Task: estimate the MACE-MPA-0 (machine-learned potential) result for a neutral In-on-As antisite in zinc-blende InAs (F-43m) (32-atom cell, In-rich).
Answer: formation energy 0.9 eV

Task: estimate the DFT (PBEsol) result for a neutral Si vacancy defect (site 2 of 4) in LaTi3Si4 (#6) (32-atom supercell, elemental reference states) (remark: doubtful: it includes the strain energy of another functional's geometry).
Answer: formation energy 0.8 eV

Q: What does PET-MAD-S 1.6 (machine-learned potential) give for a neutral Ge vacancy defect in SnGe (#216) (32-atom supercell, Sn-rich conditions)?
A: The formation energy is 1.8 eV.

Q: What does DFT (LDA) give for neutral antisite Se on the Te sublattice in MoSeTe (#187) (24-atom supercell, elemental reference states) (remark: doubtful: it includes the strain energy of another functional's geometry)?
A: The formation energy is -0.6 eV.